BrFOSn₂ in Cmme, no. 67; r2SCAN meta-GGA; dNN(Sn–O) 2.25 Å; dNN(Sn–F) 2.49 Å; dNN(Sn–Br) 3.18 Å
Cu₂O₅S in Pnnm, no. 58; r2SCAN+U; dNN(S–O) 1.46 Å; dNN(Cu–O) 1.81 Å
Cs₂F₅HfORb in I4mm, no. 107; r2SCAN meta-GGA; dNN(Hf–O) 1.87 Å; dNN(Hf–F) 2.05 Å; dNN(Rb–F) 2.68 Å; dNN(Cs–F) 3.26 Å
Al₂Br₈Rb in C2/m, no. 12; r2SCAN+rVV10; dNN(Al–Br) 2.28 Å; dNN(Rb–Br) 3.51 Å
Co₂Ge₂Ni in Pmma, no. 51; r2SCAN meta-GGA; dNN(Co–Ge) 2.33 Å; nearest-neighbour spacing d(Ni–Ni) 2.46 Å
C₆H₆ClN₅ in P2₁, no. 4; r2SCAN+rVV10; dNN(H–N) 1.05 Å; dNN(C–H) 1.08 Å; nearest-neighbour spacing d(N–N) 1.30 Å; dNN(C–N) 1.33 Å; nearest-neighbour spacing d(C–C) 1.37 Å; dNN(H–Cl) 1.98 Å
MgAu5 in C2/m; r2SCAN meta-GGA; nearest-neighbour spacing d(Au–Au) 2.86 Å; dNN(Mg–Au) 2.86 Å
ScPtCuZn in F-43m; r2SCAN meta-GGA; dNN(Pt–Zn) 2.71 Å; dNN(Sc–Cu) 2.71 Å; dNN(Sc–Pt) 2.71 Å
Cu₂Hf₂Zn in P4/mbm, no. 127; r2SCAN meta-GGA; nearest-neighbour spacing d(Cu–Cu) 2.46 Å; dNN(Hf–Cu) 2.63 Å; dNN(Cu–Zn) 2.69 Å
CrCu₂Mn₃O₂₄P₆ in P1, no. 1; r2SCAN+U; dNN(P–O) 1.50 Å; dNN(Mn–O) 1.83 Å; dNN(Cr–O) 1.93 Å; dNN(Cu–O) 2.00 Å
C₁₂H₁₃ClN₂OS in P1̄, no. 2; r2SCAN+rVV10; dNN(C–Cl) 1.74 Å
ZrTi4Ni2 in Cmmm; r2SCAN meta-GGA; nearest-neighbour spacing d(Ni–Ni) 2.21 Å; dNN(Ti–Ni) 2.43 Å; dNN(Zr–Ni) 3.10 Å
O₁₄P₅Y in P1, no. 1; r2SCAN meta-GGA; dNN(P–O) 1.46 Å; dNN(Y–O) 2.27 Å
Mg2AgAuAs2 in Pm; r2SCAN meta-GGA; dNN(Mg–Au) 2.67 Å; dNN(Ag–As) 2.68 Å; dNN(Au–As) 2.69 Å; dNN(Mg–Ag) 2.70 Å
Br₆K₃Sb in P2₁/c, no. 14; r2SCAN+rVV10; dNN(Sb–Br) 2.81 Å; dNN(K–Br) 3.18 Å
Ce₂NaSe₄ in I4̄2d, no. 122; r2SCAN meta-GGA; dNN(Ce–Se) 2.93 Å; dNN(Na–Se) 2.97 Å
Sc3CuN in Cmcm; r2SCAN meta-GGA; dNN(Sc–N) 2.23 Å; dNN(Sc–Cu) 2.73 Å
Cs₃Er₂NpS₆ in C2/m, no. 12; r2SCAN+rVV10; dNN(Er–S) 2.74 Å; dNN(Np–S) 2.82 Å; dNN(Cs–S) 3.42 Å
CMnNa₂O₇P in P2₁/m, no. 11; r2SCAN+U; dNN(C–O) 1.24 Å; dNN(P–O) 1.53 Å; dNN(Mn–O) 1.93 Å; dNN(Na–O) 2.23 Å
Cr₃GaMg₂S₈ in R3̄m, no. 166; r2SCAN meta-GGA; dNN(Cr–S) 2.42 Å; dNN(Mg–S) 2.42 Å; dNN(Ga–S) 2.46 Å
CrO(PO4) in Pnma; r2SCAN+U; dNN(Cr–O) 1.53 Å; dNN(P–O) 1.53 Å
CLiO₄V in P2₁/c, no. 14; r2SCAN+U; dNN(C–O) 1.24 Å; dNN(V–O) 1.92 Å; dNN(Li–O) 1.99 Å
N₂PSr₈ in C2/m, no. 12; r2SCAN+rVV10; dNN(Sr–N) 2.35 Å; dNN(Sr–P) 2.98 Å
La₂SrZn in P4mm, no. 99; r2SCAN meta-GGA; dNN(La–Zn) 3.20 Å; dNN(Sr–Zn) 3.38 Å; nearest-neighbour spacing d(La–La) 3.74 Å
CsGd(SO4)2 in P-3; r2SCAN meta-GGA; dNN(S–O) 1.45 Å; dNN(Gd–O) 2.28 Å; dNN(Cs–O) 3.26 Å
Ru₂ScTa in P4/mmm, no. 123; r2SCAN meta-GGA; dNN(Sc–Ru) 2.74 Å; dNN(Ta–Ru) 2.74 Å
La2BiAsO6 in Cmc21; r2SCAN meta-GGA; dNN(As–O) 1.79 Å; dNN(Bi–O) 2.12 Å; dNN(La–O) 2.39 Å
Ag₂BaCa₂Sn₂ in R3̄m, no. 166; r2SCAN meta-GGA; dNN(Ag–Sn) 2.87 Å; dNN(Ca–Sn) 3.16 Å; dNN(Ba–Ag) 3.76 Å
Cl₅InKPu in P1̄, no. 2; r2SCAN+U; dNN(Pu–Cl) 2.69 Å; dNN(In–Cl) 2.94 Å; dNN(K–Cl) 3.12 Å
Au₄CaSn in F4̄3m, no. 216; r2SCAN meta-GGA; nearest-neighbour spacing d(Au–Au) 2.80 Å; dNN(Au–Sn) 3.28 Å; dNN(Ca–Au) 3.28 Å
YPd6In5 in Cmmm; r2SCAN meta-GGA; dNN(Pd–In) 2.78 Å; dNN(Y–Pd) 2.91 Å
EuGdAl3O7 in P21; r2SCAN meta-GGA; dNN(Al–O) 1.73 Å; dNN(Gd–O) 2.36 Å; dNN(Eu–O) 2.52 Å